First-principles data

## rhombohedral InGaO3 (#161), +1.6% biaxial strain parallel to (11-20), zero out-of-plane strain
DFT (LDA) results
computed smallest direct gap: 1.505 eV
lab value: unstrained InGaO3 (β-Ga2O3 type, C2/m): band gap = 3.3 eV (approximate)